Simulation summary

Q: What does transition-state theory on optB88-vdW//r²SCAN+rVV10 (no better than guessing on published processes) give for the initial uptake of (tert-butyl)phosphine with no inhibitor on Si(100)-(2×1), with one Cl on each dimer atom versus amorphous SiO2 with 4.1 OH per nm² (precursor at 10 Pa) (remark: r2SCAN+rVV10 missed its lab check on sticking probabilities; first steps on ideal surfaces, not a film's selectivity; one patch of a glass that a learned potential made; the slab has a lower form; this approach missed its lab check on selectivity; uptake on Cl-terminated Si is rough; uptake on SiO2 may be too low)?
A: The log10 of the uptake rate on Cl-terminated Si over that on SiO2 (600 °C) is 5.5.